DFT results

Compound & Space group & Case & Method & Remark & Result \\
\hline
Cu1 Si2 & P4/mmm, No. 123 & - & PET-OMat-S (machine-learned potential) & - & ΔE$_{f}$ 0.25 eV per atom \\
Pt2 Se6 Sn1 & P$\bar{3}$m1, No. 164 & - & rVV10 & - & mean atomic volume 23.4 Å³/atom \\
ordered GeS$_{0.4}$Te$_{0.6}$ & Cm, No. 8 & - & r²SCAN & - & mean atomic volume 25.6 Å³/atom \\
Cr2 Ga1 & I4/mmm, No. 139 & - & PET-OMat-S (machine-learned potential) & - & mean atomic volume 12.6 Å³/atom \\
Ru2CoAl3 & Cmmm & - & HSE06 & - & B$_{0}$ 214 GPa \\
Al1 Ga3 P2 Sb2 & P3m1, No. 156 & - & r²SCAN & without LO-TO splitting & maximum zone-center phonon frequency (no LO-TO splitting) 428 cm⁻¹ \\
Bi2 S1 Sc3 & C2/m, No. 12 & - & LDA & - & mean atomic volume 22.3 Å³/atom \\
Al2 Mn3 Zr1 & P4/mmm, No. 123 & - & r²SCAN & - & lowest optical phonon frequency at Γ (imaginary shown as negative) 132.5 cm⁻¹ \\
Ni2 V3 & I4/mmm, No. 139 & +2% uniaxial strain parallel to [001] & PBEsol & without LO-TO splitting & maximum zone-center phonon frequency (no LO-TO splitting) 296 cm⁻¹ \\
Ca2 Sr1 Zn1 & P4mm, No. 99 & - & PET-OMAD-S (machine-learned potential) & - & B$_{0}$ 21 GPa \\
Cr3Co4Zn & R-3m & - & r²SCAN & - & ΔE$_{f}$ 0.16 eV per atom \\
Al2 C2 Sr1 & P$\bar{3}$m1, No. 164 & biaxially strained by +1.6% in the (0001) plane & WC & - & strain energy per atom 6.414 meV per atom; mean in-plane normal stress in the tension-positive convention 4.377 GPa \\
AsSCl & P63mc & - & GAM & doubtful: it includes the strain energy of another functional's geometry & ΔE$_{f}$ -0.23 eV per atom \\
Al1 La2 Lu1 O6 & R$\bar{3}$, No. 148 & - & r²SCAN & - & ΔE$_{f}$ -3.65 eV per atom \\
Mg3CdAs8 & C222 & - & optB88-vdW & - & harmonic mean of the directional hole effective masses 0.279 m_e \\
BeZnTe2 & R3m & - & r2SCAN0 & - & theoretical direct band gap 3.988 eV \\